First-principles data

compound & space group & case & method & result \\
\hline
Ni$_3$Si & Pm$\bar{3}$m & bismuth replacing silicon (Bi$_{Si}$), 1 in every 8 substituted & r2SCAN+rVV10 & density of electronic states g(E) within roughly 0.4 eV on either side of the Fermi level 0.581 states/eV per atom \\
PtPdIn & C2/m & neutral platinum vacancy (V$_{Pt}$) (next to 6 In, 4 Pd and 2 Pt), cell size N$_{atoms}$ = 36 & GGA-PBEsol & density of electronic states g(E) within roughly 0.4 eV on either side of the Fermi level 0.382 states/eV per atom \\
Nb$_2$TiC$_3$ & C2/m & - & HSE & density of electronic states g(E) within roughly 0.4 eV on either side of the Fermi level 0.264 states/eV per atom \\
ZrVRh$_6$ & P4/mmm & neutral rhodium antisite on the vanadium site (Rh$_{V}$), cell size N$_{atoms}$ = 32 & r²SCAN & density of electronic states g(E) within roughly 0.4 eV on either side of the Fermi level 0.835 states/eV per atom \\
La3CrO & Pm-3m & - & HSE & density of electronic states g(E) within roughly 0.4 eV on either side of the Fermi level 0.777 states/eV per atom; electron spin polarization in an energy window around E$_F$ 6.79 %; largest single-site spin moment (m$_{max}$) 4.049 μB \\
SnTe$_2$ & C2/m & bismuth replacing tellurium (Bi$_{Te}$), 1 in every 16 substituted & HSE & density of electronic states g(E) within roughly 0.4 eV on either side of the Fermi level 0.513 states/eV per atom \\
Pt$_2$Pd$_{13}$ & P$\bar{1}$ & neutral palladium vacancy (V$_{Pd}$) (site 6 of 7), cell size N$_{atoms}$ = 30 & GGA-PBEsol & density of electronic states g(E) within roughly 0.4 eV on either side of the Fermi level 1.651 states/eV per atom \\
Hf2TiMo3N6 & P1 & neutral Hf vacancy (site 1 of 2), 36-atom cell & r²SCAN & density of electronic states g(E) within roughly 0.4 eV on either side of the Fermi level 0.318 states/eV per atom \\
Nb$_2$WMoSe$_8$ & P$\bar{6}$m2 & tantalum replacing niobium (Ta$_{Nb}$), 1 in every 6 substituted & rev-vdW-DF2 & density of electronic states g(E) within roughly 0.4 eV on either side of the Fermi level 0.411 states/eV per atom \\
Y$_5$Ga$_2$Sn & Fmmm & antimony replacing tin (Sb$_{Sn}$), 1 in every 4 substituted & vdW-DF3-opt1 & density of electronic states g(E) within roughly 0.4 eV on either side of the Fermi level 1.066 states/eV per atom \\
hexagonal close-packed Ni & - & substitutional platinum atom (Pt$_{Ni}$), 1 in every 36 substituted & rMS-RPBEl & density of electronic states g(E) within roughly 0.4 eV on either side of the Fermi level 1.307 states/eV per atom; electron spin polarization in an energy window around E$_F$ -71.77 %; net spin magnetisation per cell 23.82 μB; largest single-site spin moment (m$_{max}$) 0.751 μB \\
LuCuAl & P31m & neutral aluminum antisite on the copper site (Al$_{Cu}$) (6-fold site), cell size N$_{atoms}$ = 27 & AM05 & density of electronic states g(E) within roughly 0.4 eV on either side of the Fermi level 0.437 states/eV per atom \\